According to r2SCAN, Co2NiPt6 [No. 69] has a formation energy of -0.14 eV/atom.
According to r2SCAN+rVV10, F2H4MnN2 [No. 12] has a formation energy of -1.16 eV/atom.
According to r2SCAN, YPd8P2 [C2/m] has a formation energy of -0.67 eV/atom.
According to r2SCAN+U, CoCsF6Rh [No. 74] has a formation energy of -2.35 eV/atom.
According to r2SCAN, CaIn9Ir2 [No. 191] has a formation energy of -0.29 eV/atom.
According to r2SCAN, AlMn6Si [No. 123] has a formation energy of -0.23 eV/atom.
At the r2SCAN+rVV10 level, Pu3Rb3Se8Ta [No. 166] shows a formation energy of -1.58 eV/atom.
According to r2SCAN, V3WZr2 [No. 166] has a formation energy of -0.01 eV/atom.
According to r2SCAN, GeNbPd4 [No. 15] has a formation energy of -0.39 eV/atom.
At the r2SCAN+U level, Co4FeLa2O15Sr3 [No. 1] shows a formation energy of -2.23 eV/atom.
According to r2SCAN+rVV10, BaLa2In2Se7 [Pbam] has a formation energy of -1.72 eV/atom.
According to r2SCAN, Cr3Ni6Rh2 [No. 2] has a formation energy of 0.02 eV/atom.
According to r2SCAN, CoIn3La8 [No. 186] has a formation energy of -0.41 eV/atom.
According to r2SCAN+U+rVV10, AgMnCl4 [C2/c] has a formation energy of -1.03 eV/atom.
According to r2SCAN, Al2Co3Mg [No. 123] has a formation energy of -0.25 eV/atom.
According to r2SCAN, AgF6KTe [No. 143] has a formation energy of -2.21 eV/atom.
According to r2SCAN, Cu6NiGeS8 [F-43m] has a formation energy of -0.38 eV/atom.
According to r2SCAN, PdRu3Ti8 [No. 123] has a formation energy of -0.53 eV/atom.
According to r2SCAN+rVV10, As4EuNa5Ta [No. 9] has a formation energy of -0.76 eV/atom.
According to r2SCAN, NbSiZr [No. 139] has a formation energy of -0.80 eV/atom.
At the r2SCAN level, AmNaO6Ra2 [No. 225] shows a formation energy of -2.42 eV/atom.
According to r2SCAN+U, O8Sr6U [No. 225] has a formation energy of -3.16 eV/atom.
According to r2SCAN, CInYb3 [No. 221] has a formation energy of -0.37 eV/atom.
At the r2SCAN level, Al2B2O7Sr [No. 155] shows a formation energy of -3.06 eV/atom.
According to r2SCAN, ordered Mg1.5Zn0.5Rh [No. 65] has a formation energy of -0.41 eV/atom.
At the r2SCAN level, BaPd9Sc2 [No. 166] shows a formation energy of -0.56 eV/atom.
According to r2SCAN, AgPd6Sb [No. 123] has a formation energy of -0.23 eV/atom.
At the r2SCAN level, Ir3La2MgSi4 [No. 115] shows a formation energy of -0.92 eV/atom.
At the r2SCAN+rVV10 level, Br2LuS2Tm [No. 25] shows a formation energy of -2.27 eV/atom.
At the r2SCAN level, Hg2Yb [No. 191] shows a formation energy of -0.52 eV/atom.
According to r2SCAN, CrS8V4 [No. 194] has a formation energy of -1.12 eV/atom.
According to r2SCAN+rVV10, K3S6Sn2U [No. 12] has a formation energy of -1.27 eV/atom.